DFT results

At the GGA-PBEsol level, gold (+3% uniaxial strain along [110], other dimensions held) (remark: doubtful) shows an E(ε) − E(0) of 9.342 meV/atom.